Simulation summary

Crystal & Space group & Case & Theory & Remark & Result \\
\hline
a-Ga-Zn-O (cation ratio Ga:Zn = 2:1) & - & O atom (bonded to 1 Ga and 3 Zn; 3.96 Å from the defect) at interstitial H (charge -1; as a hydroxyl; nearest metals Zn at 2.3 Å, Ga at 2.4 Å, Ga at 2.5 Å, Ga at 2.7 Å and Ga at 2.8 Å) & r2SCAN & such values missed their lab check; a learned potential made the glass; metals trap two of the electrons; includes a lasting rearrangement of the glass & oxygen-17 quadrupolar coupling C_Q -2.69 MHz; electric-field-gradient (EFG) asymmetry η 0.52 \\
bare ZrN(100) & - & ordered monolayer of the amine C12H27N (R-NH2 → RNH2*, R = dodecyl), 4.77 molecules per nm², 1 per cell & BEEF-vdW on rev-vdW-DF2 geometries & this kind of calculation missed its lab check; such changes were mostly too negative; its size may be too small, as electrons can leak through the layer & overlayer-induced change in work function ΔW -0.74 eV \\
aqueous conversion of [Zr(C4H4O5)(H2O)5]²⁺ (distorted capped trigonal prismatic, singlet, ligand bound by 1 alcohol O and 1 carboxyl O, protonated at carboxyl O) to [Zr(C4H4O5)(H2O)6]²⁺ (dodecahedral, singlet, ligand bound by 1 alcohol O and 1 carboxyl O, protonated at carboxyl O) & - & balanced by liquid water; ligand, in any protonation state: L-malate & PBE0-D3(BJ)/SMD//B3LYP-D4 with no outer waters & not checked against measurements & standard Gibbs free energy change at 25 °C 11.1 kJ mol⁻¹ \\
amorphous SiO$_2$ slab terminated with OH at an areal density of 4.1 nm⁻² & - & etch step (*O)2SiF2 + HCl(g) + NH3(g) → (*O)SiClF2 + *OH + NH3(g) (HCl breaking the Si-O back bond, with NH3 as the proton's relay; once the site has reacted with 1 HF), at the Si atom initially bonded to two F (1.57, 1.58 Å) and two O (1.60, 1.61 Å), 1.61 Å bond cleaved, 1.45 nm² surface cell & r²SCAN+rVV10 & a proton is already shared or passed in the adsorbed state; one patch of a glass that a learned potential made; one site of one small amorphous model; the surface is metastable, as it has a lower form & zero-point vibrational energy (ZPVE) correction to the coadsorption energy of the two unreacted molecules 0.27 eV \\
monoclinic HfO2 & P21/c & In on Hf's site next to Zr on Hf's site, charge +1, spin 1, about C1 symmetry & PBEsol on HSE06 geometries & - & net unpaired spin on all hafnium atoms combined -0.05 electrons; net unpaired spin on all indium atoms combined 0.00 electrons; net unpaired spin on all oxygen atoms combined 2.07 electrons; net unpaired spin on all zirconium atoms combined -0.01 electrons \\
amorphous Ga$_2$O$_3$ (a-Ga$_2$O$_3$) & - & O atom (neighbours Ga at 1.86 Å (which has 4 O), Ga at 1.87 Å (4 O), Ga at 1.92 Å (4 O); 2.36 Å from the defect) at an O vacancy (charge 0; the missing O was bonded to 3 Ga; nearest metals Ga at 1.6 Å, Ga at 1.8 Å, Ga at 2.1 Å, Ga at 3.1 Å and Ga at 3.3 Å) & LAK on r²SCAN geometries & such values missed their lab check; a learned potential made the glass & oxygen-17 quadrupolar coupling C_Q 6.09 MHz; electric-field-gradient (EFG) asymmetry η 0.46 \\
CoSi & No. 198 & free-standing 0.66 nm thick (100) film, thickness 12 atomic layers, each face terminated by Co and Si and cut 0.87 Å above the subsurface Co/Si layer, ordered Cl adatoms on the top face only, areal density 5.2 nm⁻² & RPBE on rescaled r²SCAN geometries & a lower magnetic state may have been missed; functionals differ widely on its moments & DOS(E$_F$) normalised by the number of atoms in the conductor 0.662 states/(eV atom) \\
Ti3SiC2 & P63/mmc & Ca migration by the vacancy mechanism, on Si's site, paired with a vacancy of Si & optB86b-vdW on r²SCAN geometries & not checked against measurements; activation energies built on it missed their lab check & migration energy in the (001) plane 0.94 eV; energy of the highest solute–vacancy exchange transition state above the lowest-energy solute–vacancy pair 0.81 eV \\
wurtzite AlN & - & Hf$_\text{Al}$–Hf$_\text{Al}$ pair, charge 0, spin 1, about Cs symmetry, nucleus: Al with 4 N at 1.84 to 1.90 Å, 3.19 Å from the atom with the most spin, mean of 2 alike & DD-PBE0 on HSE06 geometries & the ground state is unsure & ²⁷Al nuclear quadrupole coupling constant (NQCC) 2.87 MHz; ∫(ρ↑ − ρ↓) dV over the atom's Voronoi cell 0.012 electrons \\
fluorinated bixbyite Y2O3(111), with 3.1 F per nm² & - & reaction Y(NMe2)2* + F* + HNMe2(g) → Y(NMe2)3* + HF(g) at a top Y atom (originally bonded to 3 O and 3 F), 1.94 nm² cell & ωB97M-V//r²SCAN+rVV10 & not checked against measurements; a state may be metastable & ligand uptake energy (negative = exothermic) 2.27 eV \\
HfN & No. 225 & C$_\text{i}$ defect, C kicks out one N and occupies its site, CH$_4$ and H$_2$ partial pressures of 1 bar each, neglecting compound formation & r2SCAN & not checked against measurements & log₁₀ solubility of C (C/host atomic ratio) at 100 °C -61.0; log₁₀ solubility of C (C/host atomic ratio) at 400 °C -31.2; log₁₀ solubility of C (C/host atomic ratio) at 800 °C -17.1 \\
MgO & Fm-3m & Fe on Mg's site, charge +2, spin 2, about D4h symmetry, nucleus: Mg with 6 O at 2.05 to 2.16 Å, 3.01 Å from the atom with the most spin, mean of 8 alike & PBEsol on HSE06 geometries & - & ²⁵Mg NQCC 2.22 MHz; ∫(ρ↑ − ρ↓) dV over the atom's Voronoi cell 0.002 electrons \\